DFT results

compound	symmetry	system	method	remark	gallium-69 contact hyperfine constant [MHz]	dipolar hyperfine coupling T(⁶⁹Ga) (A∥ = A_iso + 2T) [MHz]
β-gallium sesquioxide	C2/m	Ga-site W, charge 0, spin 3/2, on the Ga site with 6 O at a mean 2.00 Å, about Cs symmetry, nucleus: Ga with 6 O at 1.93 to 2.09 Å, 3.13 Å from the atom with the most spin, mean of 2 alike	DD-PBE0 on HSE06 geometries	the isotropic part lacks core polarization	51.8	0.79
wurtzite gallium mononitride	P6_3mc	Li–Sc defect pair (Li_Ga–Sc_Ga), charge -1, spin 1/2, about C1 symmetry, nucleus: Ga with 4 N at 1.93 to 1.95 Å, 1.94 Å from the atom with the most spin, the higher in isotropic coupling's size of 2 such	DFT-HSE06	the isotropic part lacks core polarization	-100	-0.69
zinc-blende GaAs	F-43m	N on As's site next to Sn on Ga's site, charge 0, spin 1/2, about C3v symmetry, nucleus: Ga with 4 As at 2.45 to 2.46 Å, 6.47 Å from the atom with the most spin, mean of 3 alike	DFT-HSE06	the isotropic part lacks core polarization	84.6	4.39